Computed values

According to r2SCAN, trigonal Ga₆P₃AsSb₂ (space group P3m1, #156) has a min. optical phonon freq. at Γ (imag. as negative) of 36.27 cm-1, an orientation-averaged phonon thermal conductivity at room temperature of 20.33 W/m-K, a κ_L (⊥ c, 300 K) of 24.37 W/m-K and an average κ_L at room temperature (isotopically pure) of 20.82 W/m-K.
At the HSE06 level, SnSi3 (space group P-3m1) (at 1.5 GPa) shows a calculated E_gap of 0.44 eV.
At the PBEsol+D4 level, orthorhombic CaK₂H₃F (space group Immm, #71) (+1% biaxial strain in the (001) plane, other dimensions held) shows a calculated E_gap of 3.11 eV.
According to HSE06, trigonal Co₂CaO₆ (space group P3̄1m, #162) (on the lattice of CaIr2O6) has a calculated E_gap of 0.00 eV.
At the TASK level, hexagonal Cu₃MgB (space group P6₃/mmc, #194) shows a density of states within about 0.2 eV of the Fermi energy of 0.179 states/eV per atom.
At the HSEsol level, BiSbSTeSe (space group Cm) shows a calculated E_gap of 0.55 eV.
At the PBEsol+D3 level, PbZn3TeSSe2 (space group Cm) (remark: doubtful: the cell and its end members may not have kept one structure) shows an excess enthalpy over a mechanical mixture of Cmm2 PbZn₃S₂Se₂ and Cmm2 PbZn₃Te₂Se₂ of -6.038 meV/atom.
At the PBEsol level, cubic MnFeNb₂ (space group Fm3̄m, #225) shows a density of states within about 0.2 eV of the Fermi energy of 0.842 states/eV per atom, a mean Fermi velocity ⟨v_F⟩ of 3.166 10⁵ m/s, a spin polarization ratio near the Fermi energy of 52.00 %, an isotropic shear modulus μ (Hill approximation) of 74.82 GPa, a Young's modulus (Voigt–Reuss–Hill average) of 202.3 GPa and an elastic tensor component C11 of 355.7 GPa.
According to rev-vdW-DF2, rhombohedral Zr₃HfI₈ (space group R3m, #160) (remark: doubtful: it includes the strain energy of another functional's geometry) has an E_form of -1.13 eV per atom.
At the PBEsol level, CaZn2Al2 (space group Fmmm) shows a lattice parameter a of 5.766 Å, a unit cell dimension b of 5.769 Å, a c of 11.24 Å, a density of 3.995 g/cm³, a mean NN distance of 2.635 Å and an average nearest-neighbor distance around Al (CN = 8) of 2.735 Å.
At the LDA level, orthorhombic GaAgSc (space group Imm2, #44) shows a mean atomic volume of 17.4 Å³/atom.
At the r2SCAN level, RbMgN3O6 (space group R3) (remark: doubtful) shows an effective mass of electrons of 3.68 m₀.
According to optB86b-vdW, trigonal Al₂P (space group P3̄m1, #164) has a density of states within about 0.2 eV of the Fermi energy of 0.401 states/eV per atom.
At the r2SCAN level, orthorhombic HfGeO₄ (space group Cmmm, #65) shows a first-shell Ge bond distance (max.) of 1.952 Å.
According to PET-MAD-S 1.6 (machine-learned potential), cubic CoCr₂ (space group Fd3̄m, #227) (-1.5% biaxial strain in the (111) plane, other dimensions held) (remark: without LO-TO splitting) has a highest Γ-point phonon frequency of 445 cm-1.
According to r2SCAN+D3(BJ), Cd2ZrO4 (space group Imma) (on the lattice of Mg2ZrO4) (remark: without LO-TO splitting) has a highest Γ-point phonon frequency of 809 cm-1.
At the PBEsol level, Sr3AsIBr2 (space group P4/mmm) (remark: without LO-TO splitting) shows a highest Γ-point phonon frequency of 158 cm-1.
According to r2SCAN, monoclinic Nb₂Mg₃O₈ (space group C2/m, #12) (-1.5% uniaxial strain along [001]) has a mean atomic volume of 11.7 Å³/atom.
According to r2SCAN+SOC, δ-WN (-1% biaxial strain in the (10-10) plane) has a density of states within about 0.2 eV of the Fermi energy of 0.499 states/eV per atom and a mean Fermi velocity ⟨v_F⟩ of 6.946 10⁵ m/s.
According to HSE06, PbCl2-type CaF₂ (remark: doubtful: it includes the strain energy of another functional's geometry) has a ΔE vs. fluorite phase of 53.98 meV/atom.
According to LDA, rhombohedral In₂YCsCl₆ (space group R3, #146) (remark: doubtful: it relaxed to a cell whose proportions differ from the given one's by over 8%) has an E_form of -1.79 eV per atom.
According to WC, tetragonal Ga₂AgGe (space group P4/mmm, #123) (on the lattice of MgGa2Ge) (remark: doubtful) has a mean Fermi velocity ⟨v_F⟩ of 11.33 10⁵ m/s.
At the r2SCAN level, Cu2InScO4 (space group C2/m) shows a mean Sc-site bond distance (CN = 6) of 2.128 Å.
According to GFN1-xTB (tight binding), In4P2AsSb (space group P-4m2) (remark: without LO-TO splitting) has a highest Γ-point phonon frequency of 333 cm-1.